Relaxed structures from a DFT study of F on O's site next to Sn on Si's site in SiO2 (P3221)

They can include metastable forms and reference structures, such as a clean host or a free molecule. Learned potentials proposed many of the starting structures, and made any amorphous part.

A periodic cell (FO95Si47Sn, charge +1), relaxed in HSE06:
144
Lattice="-12.4556 4.3147 0 -2.4911 -12.9442 0 7.4733 4.3147 10.9336" pbc="T T T"
Si -6.183 -10.681 0.003
Si -8.573 -6.368 0.021
Si -8.689 2.24 0.013
O -4.767 -10.438 0.747
O -7.144 -6.059 0.692
O -2.307 -6.078 0.663
O -4.807 -1.85 0.705
O -12.275 2.5 0.695
O -7.277 2.485 0.733
O -11.811 -5.848 0.781
Sn -13.617 -5.324 0.768
O -9.871 -1.828 0.85
O -12.343 -2.757 0.991
O -2.309 -2.569 1.099
O -7.328 -2.501 1.067
O -9.783 1.746 1.09
O -4.769 1.8 1.106
O -9.532 -6.911 1.211
O -4.713 -6.811 1.177
O -2.286 -11.037 1.401
Si -1.239 -6.592 1.727
Si -3.731 -2.303 1.814
Si -11.201 2.029 1.797
Si -6.185 2.044 1.832
Si -3.804 -10.886 1.949
Si -10.932 -6.599 1.926
Si -6.156 -6.563 1.862
Si -8.696 -2.264 1.873
O -1.761 -8.14 2.268
O -11.669 -7.934 2.433
O -6.659 -7.942 2.518
O -4.195 -3.662 2.549
O 0.751 -3.653 2.498
O -6.637 0.675 2.547
O -9.103 -3.649 2.59
O -1.747 0.668 2.591
O -1.001 -5.585 2.935
O -3.606 -1.144 2.93
O 1.404 -1.111 2.891
O -6.051 3.213 2.934
O -6.049 -5.444 3.018
O -8.523 -1.105 2.978
O -3.756 -9.689 3.058
O -10.818 -5.568 3.161
Si -2.687 -8.651 3.638
Si -7.589 -8.643 3.64
Si -0.107 -4.398 3.635
Si -10.114 4.324 3.564
Si -5.128 -4.309 3.695
Si -2.669 -0.082 3.685
Si -7.578 0.004 3.671
Si -9.945 -4.353 3.768
O -3.396 -7.369 4.247
O 1.421 1.133 4.266
O -8.511 -7.534 4.359
O -1.086 -3.355 4.366
O -10.949 -3.286 4.435
O -6.063 -3.197 4.384
O -3.58 1.016 4.423
O -8.509 1.127 4.354
O -1.64 -9.31 4.648
O 0.872 -5.074 4.712
O -1.699 -0.815 4.737
O -4.142 3.582 4.726
O -9.186 3.655 4.688
O -4.193 -4.967 4.84
O -6.648 -0.678 4.796
O -8.959 -4.97 4.877
Si -8.651 2.33 5.418
Si 1.317 2.265 5.406
Si -8.604 -6.409 5.514
Si 1.352 -6.396 5.499
Si -3.635 -6.327 5.481
Si -1.186 -2.16 5.456
Si -6.159 -2.036 5.506
Si -3.699 2.228 5.48
O -7.217 2.722 6.048
O 0.253 -1.872 6.118
O 2.732 2.524 6.118
O -7.179 -6.254 6.232
O -2.225 -6.058 6.197
O -9.699 -1.774 6.22
O -4.712 -1.801 6.178
O -2.282 2.487 6.201
O -4.679 -6.947 6.547
O 0.229 1.844 6.509
O 0.256 -6.823 6.598
O -2.232 -2.595 6.6
O 2.777 -2.441 6.578
O -4.794 1.819 6.586
O -7.239 6.107 6.584
O -7.201 -2.469 6.66
Si -6.239 2.159 7.197
Si -6.082 -6.692 7.314
Si -1.158 -6.542 7.31
Si -3.646 -2.266 7.294
Si -8.638 -2.235 7.347
Si 1.331 -2.243 7.263
Si -1.168 2.057 7.285
Si 3.786 2.08 7.264
O -6.924 0.818 7.761
O -1.668 -7.906 7.994
O 3.344 -7.923 8.035
O -4.152 -3.608 8.029
O 0.892 -3.613 7.993
O -1.57 0.675 8.012
O 3.28 0.737 7.994
O -4.064 4.914 8.077
O -5.936 -5.503 8.395
O -1.009 -5.389 8.422
O -3.473 -1.099 8.389
O 1.404 -1.062 8.363
O -6.075 3.229 8.392
O -1.028 3.22 8.393
O 3.908 3.263 8.352
O 3.913 -5.409 8.494
Si -7.71 0.179 9.002
Si 2.359 -8.616 9.107
Si -5.056 -4.37 9.103
Si -0.055 -4.289 9.11
Si -2.529 -0.017 9.109
Si 2.307 0.059 9.086
Si -5.115 4.288 9.132
Si -0.118 4.343 9.103
O 3.767 -3.09 9.746
O 1.427 -7.507 9.81
F -6.035 -3.308 9.763
O -0.986 -3.178 9.81
O -3.472 1.112 9.773
O 1.344 1.163 9.752
O -6.051 5.421 9.784
O -1.082 5.443 9.783
O -6.548 -0.215 10.054
O 0.861 -4.982 10.242
O 5.737 3.602 10.24
O 0.801 3.677 10.248
O -4.17 -4.99 10.284
O -1.659 -0.702 10.281
O 3.204 -0.598 10.268
O -4.286 3.559 10.316
Si 3.702 -1.977 10.913
Si -3.716 2.19 10.928
Si 6.232 2.236 10.924
Si 1.242 2.278 10.915

A periodic cell (FO95Si47Sn, net moment 1 μB), relaxed in HSE06:
144
Lattice="-12.4556 4.3147 0 -2.4911 -12.9442 0 7.4733 4.3147 10.9336" pbc="T T T"
Si -6.144 -10.715 0.013
Si -8.648 -6.399 0.038
Si -6.118 -2.067 0.005
Si -1.2 -2.122 0.006
Si -8.595 2.307 0.064
O -9.654 -1.705 0.608
O -12.186 2.444 0.622
O -4.712 -10.424 0.685
O -2.234 -6.155 0.685
O -12.217 -6.112 0.663
O -4.696 -1.759 0.687
O -7.234 -6.141 0.761
O -7.175 2.535 0.767
O -2.241 -11.174 1.138
O -9.734 -6.84 1.145
O -4.732 -6.836 1.108
O -7.202 -2.524 1.109
O -12.133 -2.424 1.055
O -9.69 1.809 1.135
O -2.214 -2.443 1.218
O -4.693 1.799 1.171
Si -3.663 -10.859 1.828
Si -11.175 -6.559 1.804
Si -1.111 -6.587 1.76
Si -8.644 -2.215 1.766
Si -11.145 2.053 1.791
Si -6.132 -6.578 1.856
Si -3.67 -2.191 1.852
Si -6.11 2.07 1.884
O -1.449 -8.042 2.373
O -9.209 -3.562 2.446
O -11.663 -7.907 2.538
O -4.203 -3.548 2.515
O -11.622 0.692 2.506
O -6.584 -7.938 2.596
O -6.599 0.71 2.588
O -1.701 0.775 2.595
O -3.493 -9.652 2.882
O -1.017 -5.452 2.909
O -11.08 -5.366 2.882
O -8.503 -1.074 2.895
O 1.398 -1.077 2.884
O -5.992 -5.409 2.956
O -3.584 -1.026 2.963
O -5.999 3.243 2.98
Si -2.46 -8.587 3.506
Si -10.145 -4.253 3.565
Si -5.086 -4.272 3.65
Si -0.115 -4.314 3.612
Si -10.122 4.321 3.626
Si -7.551 -8.607 3.699
Si -7.579 0.003 3.657
Si -2.624 0.041 3.693
O -3.245 -7.297 4.031
O -11.071 -3.152 4.282
O -1.068 -3.212 4.3
O -8.537 1.101 4.341
O 1.392 1.102 4.342
O -8.49 -7.479 4.366
O -6.064 -3.22 4.378
O -3.552 1.101 4.471
O -1.64 -9.285 4.706
O -9.228 -4.962 4.68
O -4.064 -4.901 4.721
O -9.199 3.606 4.74
O 0.812 -4.963 4.763
O -6.688 -0.711 4.792
O -1.67 -0.697 4.76
O -4.19 3.611 4.835
Si -3.623 -6.348 5.275
Si -8.734 -6.296 5.419
Si 1.274 -6.348 5.438
Si -1.206 -2.079 5.442
Si 1.282 2.287 5.43
Si -6.206 -2.074 5.505
Si -8.701 2.252 5.458
Si -3.746 2.259 5.575
O -4.846 -7.06 6.007
F -7.372 -5.897 6.096
O -2.341 -6.117 6.233
O -9.761 -1.817 6.161
O -4.787 -1.815 6.219
O 0.205 -1.822 6.173
O -7.295 2.524 6.195
O 2.695 2.518 6.158
O -2.354 2.552 6.336
O 0.19 -6.82 6.534
O -2.284 -2.557 6.537
O 0.189 1.879 6.541
O -7.284 -2.533 6.611
O 2.688 -2.542 6.566
O -7.271 6.176 6.555
O -4.836 1.789 6.667
Si -1.209 -6.563 7.28
Si -8.722 -2.311 7.295
Si -3.675 -2.267 7.295
Si 1.277 -2.269 7.289
Si -6.295 1.955 7.329
Si -1.186 2.081 7.337
Si 3.758 2.053 7.275
O -4.692 4.792 7.781
Sn -2.959 5.704 7.843
O 3.23 -8.009 7.945
O -6.798 0.527 7.882
O -1.642 -7.94 8.003
O 0.808 -3.627 8.014
O -1.559 0.691 8.047
O 3.31 0.661 7.95
O -4.117 -3.601 8.065
O -1.062 -5.42 8.406
O -3.482 -1.076 8.366
O 1.425 -1.103 8.395
O 3.852 3.175 8.429
O -5.953 -5.456 8.499
O 3.817 -5.523 8.472
O -1.032 3.248 8.457
O -6.277 2.941 8.616
Si 2.349 -8.692 9.108
Si -0.115 -4.336 9.128
Si -7.669 -0.084 9.099
Si -2.542 -0.014 9.116
Si 2.394 -0.021 9.093
Si -5.336 4.159 9.107
Si -5.059 -4.317 9.166
Si -0.046 4.325 9.151
O 3.899 -3.255 9.804
O -6.044 -3.233 9.834
O -3.478 1.104 9.794
O 1.487 1.1 9.815
O 1.45 -7.589 9.865
O -1.041 -3.248 9.865
O -6.19 5.247 9.935
O -0.963 5.458 9.865
O -4.141 3.625 10.082
O 0.825 -5.058 10.218
O -6.693 -0.724 10.212
O -1.644 -0.725 10.248
O 3.332 -0.725 10.198
O 5.811 3.527 10.169
O -4.079 -4.954 10.3
O 0.876 3.625 10.252
Si -6.183 -2.071 10.931
Si 3.81 -2.088 10.915
Si -3.61 2.31 10.852

A periodic cell (FO95Si47Sn, charge +1), relaxed in DD-r2SCAN (41.7% exact exchange):
144
Lattice="-12.2604 4.2471 0 -2.4521 -12.7414 0 7.3562 4.2471 10.7833" pbc="T T T"
Si -6.069 -10.494 0.007
Si -8.422 -6.252 0.017
Si -8.534 2.232 0.013
O -6.982 -5.972 0.645
O -2.236 -5.984 0.62
O -4.639 -10.277 0.702
Sn -13.381 -5.27 0.748
O -4.676 -1.809 0.653
O -12.025 2.456 0.652
O -7.106 2.459 0.679
O -11.59 -5.779 0.753
O -9.664 -1.803 0.796
O -12.112 -2.72 1.006
O -7.152 -2.465 1.099
O -2.22 -2.523 1.131
O -9.569 1.714 1.117
O -4.641 1.768 1.136
O -9.33 -6.813 1.223
O -4.595 -6.724 1.183
O -2.212 -10.902 1.408
Si -1.213 -6.507 1.706
Si -6.043 -6.493 1.831
Si -8.541 -2.257 1.848
Si -3.66 -2.289 1.79
Si -11.001 1.972 1.777
Si -6.073 1.991 1.807
Si -3.726 -10.758 1.915
Si -10.74 -6.531 1.899
O -1.743 -8.041 2.221
O -11.484 -7.856 2.379
O -6.571 -7.866 2.446
O 0.733 -3.64 2.435
O -4.156 -3.651 2.465
O -8.976 -3.643 2.517
O -6.565 0.624 2.468
O -1.749 0.603 2.517
O -1.013 -5.523 2.924
O -3.583 -1.177 2.94
O 1.369 -1.132 2.892
O -5.979 3.121 2.936
O -3.696 -9.587 3.035
O -5.972 -5.409 3.006
O -8.416 -1.134 2.979
O -10.676 -5.517 3.137
Si -9.968 4.253 3.523
Si -7.492 -8.508 3.592
Si -2.662 -8.52 3.588
Si -5.067 -4.253 3.637
Si -0.133 -4.326 3.586
Si -2.662 -0.084 3.641
Si -7.483 -0.002 3.62
Si -9.82 -4.29 3.709
O -3.385 -7.246 4.169
O 1.388 1.15 4.181
O -8.395 -7.373 4.264
O -1.095 -3.251 4.262
O -10.811 -3.196 4.318
O -5.986 -3.124 4.291
O -3.558 1.045 4.32
O -8.397 1.138 4.266
O -1.621 -9.126 4.619
O 0.822 -4.955 4.695
O -1.703 -0.755 4.727
O -9.054 3.636 4.67
O -4.095 3.574 4.706
O -8.858 -4.856 4.846
O -4.131 -4.861 4.791
O -6.551 -0.635 4.755
Si 1.324 2.253 5.337
Si -8.453 -6.286 5.44
Si 1.342 -6.281 5.417
Si -3.561 -6.214 5.405
Si -1.156 -2.103 5.384
Si -6.042 -1.99 5.425
Si -3.623 2.217 5.406
Si -8.498 2.309 5.352
O -7.053 2.668 5.94
O 0.294 -1.84 6
O 2.75 2.489 6.004
O -7.015 -6.136 6.104
O -2.131 -5.972 6.063
O -9.494 -1.759 6.081
O -4.586 -1.777 6.053
O -2.188 2.445 6.07
O -4.556 -6.812 6.511
O 0.309 -6.732 6.549
O -2.147 -2.568 6.549
O 2.779 -2.405 6.528
O -4.662 1.791 6.543
O 0.287 1.819 6.468
O -7.068 5.999 6.541
O -7.036 -2.435 6.601
Si -6.12 2.098 7.105
Si -5.978 -6.588 7.223
Si -1.121 -6.47 7.206
Si -3.573 -2.258 7.195
Si -8.486 -2.223 7.237
Si 1.323 -2.23 7.166
Si -1.13 2.003 7.187
Si 3.749 2.02 7.171
O -6.814 0.76 7.625
O -1.662 -7.829 7.843
O 0.859 -3.601 7.848
O 3.21 0.678 7.849
O 3.277 -7.836 7.893
O -4.114 -3.593 7.886
O -1.561 0.622 7.867
O -4.029 4.813 7.934
O -5.891 -5.433 8.333
O -1.016 -5.349 8.339
O -3.438 -1.125 8.312
O 1.354 -1.083 8.286
O -6.007 3.14 8.314
O -1.043 3.134 8.316
O 3.833 3.165 8.284
O 3.823 -5.35 8.39
Si -7.617 0.175 8.868
Si 2.306 -8.482 8.988
Si -5.011 -4.288 8.993
Si -0.079 -4.228 8.984
Si -2.507 -0.021 8.985
Si 2.246 0.056 8.964
Si -5.061 4.222 9.01
Si -0.143 4.277 8.977
O 1.385 -7.354 9.643
F -5.957 -3.191 9.616
O -0.997 -3.095 9.635
O 3.68 -2.997 9.562
O -3.442 1.122 9.603
O 1.305 1.186 9.585
O -5.982 5.369 9.625
O -1.084 5.406 9.61
O -6.496 -0.179 9.953
O 0.825 -4.867 10.139
O 5.639 3.589 10.143
O 0.763 3.66 10.144
O -4.136 -4.868 10.185
O -1.643 -0.654 10.175
O 3.13 -0.552 10.164
O -4.234 3.537 10.204
Si 3.653 -1.931 10.756
Si -3.647 2.172 10.775
Si 6.155 2.223 10.782
Si 1.241 2.268 10.766

A periodic cell (FO95Si47Sn, net moment 1 μB), relaxed in DD-r2SCAN (41.7% exact exchange):
144
Lattice="-12.2604 4.2471 0 -2.4521 -12.7414 0 7.3562 4.2471 10.7833" pbc="T T T"
Si -6.041 -10.517 0.024
Si -13.426 -6.266 0
Si -8.505 -6.276 0.044
Si -1.174 -2.059 0.015
Si -6.002 -2.002 0.011
Si -8.443 2.302 0.07
O -4.594 -10.255 0.643
O -2.157 -6.06 0.645
O -11.98 -6.014 0.627
O -9.467 -1.676 0.567
O -4.567 -1.714 0.642
O -11.955 2.407 0.586
O -7.078 -6.043 0.716
O -7.013 2.516 0.729
O -4.615 -6.729 1.136
O -7.046 -2.463 1.135
O -11.9 -2.39 1.077
O -2.162 -10.998 1.16
O -9.536 -6.739 1.175
O -9.494 1.803 1.167
O -4.572 1.782 1.21
O -2.132 -2.399 1.251
Si -1.08 -6.504 1.742
Si -8.502 -2.193 1.745
Si -3.594 -10.707 1.806
Si -10.986 -6.478 1.789
Si -6.028 -6.496 1.838
Si -3.599 -2.171 1.83
Si -10.96 2.01 1.774
Si -6.005 2.028 1.871
O -1.443 -7.95 2.327
O -9.081 -3.54 2.384
O -4.176 -3.529 2.421
O -11.453 0.648 2.447
O -6.51 -7.852 2.534
O -11.503 -7.824 2.476
O -6.527 0.667 2.519
O -1.699 0.723 2.524
O -3.463 -9.533 2.883
O -1.019 -5.396 2.902
O -10.92 -5.321 2.891
O -8.413 -1.083 2.893
O 1.338 -1.086 2.889
O -5.928 -5.361 2.962
O -3.556 -1.051 2.971
O -5.938 3.16 2.997
Si -2.455 -8.441 3.467
Si -10.004 -4.181 3.525
Si -5.038 -4.192 3.59
Si -0.138 -4.241 3.568
Si -7.499 0.013 3.611
Si -2.61 0.044 3.65
Si -9.999 4.265 3.586
Si -7.461 -8.466 3.665
O -3.229 -7.137 3.929
O -10.922 -3.061 4.194
O -1.078 -3.119 4.21
O -8.44 1.135 4.249
O 1.34 1.146 4.246
O -8.37 -7.312 4.294
O -5.998 -3.118 4.278
O -3.52 1.131 4.381
O -1.657 -9.082 4.699
O -9.095 -4.83 4.668
O -4.005 -4.757 4.668
O 0.769 -4.845 4.742
O -1.667 -0.642 4.742
O -9.095 3.6 4.729
O -6.621 -0.652 4.768
O -4.145 3.6 4.82
Si -3.559 -6.202 5.184
Si -8.583 -6.162 5.372
Si 1.261 -6.226 5.372
Si -6.106 -2.012 5.431
Si -1.179 -2.023 5.374
Si -8.562 2.247 5.393
Si 1.263 2.286 5.367
Si -3.68 2.248 5.514
O -4.761 -6.902 5.926
F -7.217 -5.783 6.02
O -9.569 -1.781 6.048
O 2.689 2.497 6.047
O -2.26 -6.005 6.101
O -4.675 -1.773 6.098
O 0.246 -1.791 6.057
O -7.141 2.491 6.081
O -2.28 2.527 6.239
O 0.226 -6.72 6.489
O -2.208 -2.517 6.491
O 2.689 -2.502 6.527
O 0.228 1.84 6.5
O -7.123 6.093 6.515
O -7.133 -2.501 6.556
O -4.726 1.753 6.62
Si -1.19 -6.482 7.181
Si -8.579 -2.296 7.198
Si -3.619 -2.263 7.196
Si 1.263 -2.256 7.198
Si -6.193 1.908 7.233
Si 3.7 2.01 7.186
Si -1.158 2.016 7.256
O -4.663 4.69 7.652
Sn -2.943 5.574 7.712
O -1.672 -7.856 7.847
O 3.146 -7.917 7.808
O -6.718 0.49 7.752
O 3.223 0.619 7.811
O -4.104 -3.61 7.89
O 0.764 -3.614 7.871
O -1.575 0.617 7.894
O -1.077 -5.383 8.338
O -3.468 -1.126 8.314
O 1.37 -1.124 8.328
O 3.735 -5.473 8.39
O -1.026 3.127 8.415
O 3.756 3.093 8.362
O -5.89 -5.441 8.451
O -6.216 2.869 8.524
Si 2.276 -8.547 8.994
Si -5.014 -4.264 9.038
Si -0.149 -4.269 9.009
Si -7.577 -0.083 8.98
Si -2.542 -0.026 8.998
Si 2.326 -0.019 8.976
Si -5.303 4.1 8.984
Si -0.069 4.252 9.039
O 3.805 -3.176 9.646
O -3.455 1.126 9.617
O 1.388 -7.422 9.701
O -1.06 -3.151 9.69
O -5.971 -3.15 9.666
O 1.436 1.122 9.659
O -0.966 5.403 9.719
O -6.14 5.209 9.772
O -4.115 3.608 9.972
O 0.78 -4.928 10.13
O -6.605 -0.676 10.105
O 3.261 -0.676 10.094
O 5.694 3.526 10.079
O -4.026 -4.833 10.183
O -1.65 -0.667 10.158
O 0.868 3.623 10.15
Si -3.549 2.298 10.698
Si 3.76 -2.036 10.77

A periodic cell (FO95Si47Sn, net moment 1 μB), relaxed in r2SCAN:
144
Lattice="-12.2978 4.2601 0 -2.4596 -12.7802 0 7.3787 4.2601 10.8319" pbc="T T T"
Si -6.057 -10.531 0.023
Si -13.46 -6.252 0.007
Si -8.531 -6.277 0.041
Si -1.176 -2.053 0.013
Si -6.019 -2.007 0.014
Si -8.47 2.325 0.068
O -4.588 -10.273 0.63
O -2.145 -6.072 0.632
O -11.99 -6.006 0.619
O -9.481 -1.677 0.555
O -4.56 -1.735 0.633
O -11.972 2.422 0.568
O -7.077 -6.041 0.691
O -7.015 2.549 0.704
O -11.917 -2.427 1.108
O -2.144 -11.029 1.186
O -9.542 -6.767 1.202
O -4.612 -6.766 1.16
O -7.052 -2.485 1.162
O -9.501 1.802 1.193
O -4.57 1.777 1.229
O -2.113 -2.428 1.275
Si -3.603 -10.751 1.817
Si -11.014 -6.506 1.803
Si -6.05 -6.528 1.842
Si -1.083 -6.542 1.756
Si -8.531 -2.216 1.756
Si -3.603 -2.21 1.843
Si -10.992 2.006 1.784
Si -6.028 2.023 1.871
O -1.46 -8.007 2.328
O -9.115 -3.588 2.376
O -4.177 -3.592 2.424
O -11.488 0.62 2.439
O -11.545 -7.88 2.458
O -6.553 -7.907 2.511
O -6.567 0.635 2.486
O -1.708 0.686 2.504
O -3.504 -9.586 2.932
O -10.972 -5.365 2.945
O -1.039 -5.433 2.937
O -8.47 -1.112 2.933
O 1.315 -1.106 2.925
O -5.975 -5.402 2.999
O -3.586 -1.089 3.006
O -5.99 3.14 3.033
Si -2.483 -8.471 3.492
Si -0.147 -4.257 3.587
Si -10.043 -4.199 3.552
Si -5.067 -4.219 3.615
Si -7.537 0.01 3.619
Si -10.042 4.278 3.602
Si -7.506 -8.499 3.675
Si -2.631 0.036 3.66
O -3.263 -7.139 3.922
O -10.972 -3.055 4.201
O -1.101 -3.114 4.21
O -8.486 1.157 4.24
O 1.326 1.171 4.243
O -8.433 -7.328 4.285
O -6.038 -3.111 4.268
O -3.56 1.148 4.361
O -9.118 -4.817 4.72
O -4.051 -4.768 4.739
O -1.674 -9.081 4.754
O 0.769 -4.834 4.789
O -6.639 -0.623 4.801
O -1.676 -0.616 4.786
O -9.125 3.639 4.771
O -4.162 3.636 4.851
Si -3.559 -6.227 5.223
Si -8.596 -6.178 5.395
Si 1.281 -6.234 5.402
Si -6.112 -2.006 5.447
Si -1.172 -2.019 5.398
Si -8.578 2.264 5.414
Si 1.28 2.304 5.395
Si -3.682 2.261 5.525
O -4.722 -6.995 5.992
F -7.189 -5.815 6.005
O 2.737 2.517 6.046
O -2.216 -6.004 6.098
O -9.558 -1.77 6.053
O -4.653 -1.765 6.088
O 0.281 -1.783 6.056
O -7.129 2.51 6.08
O -2.248 2.529 6.219
O -2.18 -2.534 6.548
O 0.273 -6.748 6.556
O -7.116 -2.514 6.605
O 2.73 -2.523 6.576
O 0.273 1.83 6.563
O -7.104 6.104 6.576
O -4.708 1.745 6.664
Si -1.176 -6.508 7.216
Si -8.586 -2.306 7.231
Si -3.622 -2.277 7.223
Si 1.279 -2.273 7.226
Si 3.726 2.012 7.218
Si -6.197 1.91 7.26
Si -1.151 2.01 7.281
O -4.669 4.673 7.667
O 3.163 -7.96 7.825
O -6.734 0.475 7.77
O 3.234 0.601 7.828
Sn -2.938 5.596 7.805
O -1.675 -7.905 7.859
O 0.762 -3.652 7.88
O -4.126 -3.646 7.896
O -1.584 0.595 7.909
O 3.741 -5.501 8.449
O -1.1 -5.416 8.405
O -3.506 -1.143 8.37
O 1.359 -1.145 8.383
O 3.752 3.095 8.417
O -5.987 -5.425 8.493
O -1.053 3.127 8.463
O -6.252 2.87 8.571
Si 2.275 -8.563 9.034
Si -7.606 -0.071 9.021
Si -2.568 -0.02 9.036
Si 2.323 -0.017 9.016
Si -5.328 4.117 9.024
Si -5.06 -4.259 9.069
Si -0.161 -4.274 9.05
Si -0.072 4.261 9.076
O -3.497 1.154 9.63
O 1.37 -7.414 9.714
O 3.786 -3.161 9.662
O -6.006 -3.109 9.684
O -1.09 -3.133 9.705
O 1.41 1.139 9.678
O -0.981 5.431 9.747
O 6.111 0.994 9.781
O -4.149 3.648 10.06
O 0.779 -4.901 10.204
O -4.063 -4.827 10.232
O -6.627 -0.624 10.183
O -1.671 -0.634 10.229
O 3.265 -0.645 10.167
O 5.702 3.575 10.156
O 0.872 3.656 10.216
Si 3.771 -2.032 10.819
Si -3.566 2.309 10.753
